Computed values

| crystal | symmetry | case | functional | remark | result |
|---|---|---|---|---|---|
| clean NiSi(010) surface (indexed in Pnma with b as the shortest axis) | - | Cl atom (bonded to B, and to Si of the surface) of intact adsorbed BCl3, areal coverage of 0.89 per square nanometer | RPBE ΔSCF on r2SCAN+rVV10 geometries | its lab check passed, but had no case like this; the thin slab distorts; the surface is metastable, as it has a lower form; at best metastable, as a reacted form is lower | Cl 2p3/2 core-level binding energy relative to EF (calibrated against one experimental peak) 199.44 eV |
| Si adatom on RuSi(210) (CsCl prototype, Si-terminated) | - | ideal bulk truncation, energetically most favorable termination | RPBE | the same calculation in r2SCAN missed its lab check on pure metals' adatoms; this ideal face wouldn't be stable in equilibrium | diffusion barrier Em along [001] 0.77 eV; migration energy perpendicular to [001] 1.18 eV |
| CHC* → C2* + H* on the Si-terminated C54-TiSi2(111) surface | - | - | r2SCAN+rVV10//rev-vdW-DF2 | the same calculation in rev-vdW-DF2 missed its lab check; the surface itself rearranges | ETS − EIS, with the adsorbed reactant as initial state 1.29 eV |
| ScAl | Pm-3m | - | r²SCAN | - | clamped-ion bulk modulus under uniform strain 83 GPa |
| the gas-phase silylation WOCl4 + SiHCl3 → WO(SiCl3)Cl3 + HCl | - | - | ωB97M-V//ωB97X-D3(BJ) | - | Eckart tunneling coefficient of the highest-lying transition state at 100 °C 1.5; Eckart tunneling coefficient of the highest-lying transition state at 200 °C 1.3; Eckart tunneling coefficient of the highest-lying transition state at 300 °C 1.2; Eckart tunneling coefficient of the highest-lying transition state at 400 °C 1.1 |
| gaseous Fe(OH)(Me-amd) | - | name: (N,N'-dimethylacetamidinato)(hydroxo)iron | r2SCAN-D4//ωB97X-D3(BJ) | not checked against measurements | vertical ionisation energy (VIE) 6.76 eV; IP_ad 6.59 eV; electron affinity (adiabatic, anion rearranged) 0.32 eV; vertical detachment energy (VDE) of the structurally rearranged anion 1.11 eV |
| sapphire (aluminum oxide) | - | P substitutional on O, total magnetic moment 0 μB for q = +1 and 1 μB for q = 0 | HSE06 + one-dimensional multiphonon theory | a lower electronic state was found; other routes probably dominate; such values missed their lab check badly, and real capture can be far faster | electron capture cross-section σn at 300 K via direct multiphonon emission, defect charge q = +1 before capture 2.5e-16 cm²; electron capture cross-section σn at 150 K via direct multiphonon emission, defect charge q = +1 before capture 3.5e-16 cm²; electron capture cross-section σn at 450 K via direct multiphonon emission, defect charge q = +1 before capture 2.8e-16 cm²; direct multiphonon electron capture coefficient at 300 K for the defect in charge state +1 4.7e-09 cm³/s; Ea of the electron capture cross section around 300 K, defect initially in charge state +1 0.00 eV |
| B-niobium(V) oxide | C2/c | P substitutional on Nb, best-case growth conditions for incorporation, μ_P = -1 eV and μ_Nb = -2.13 eV with the elemental standard states as zero | r2SCAN with HSE06 band edges | not checked against measurements | defect formation energy E^f for a mid-gap Fermi level 2.97 eV |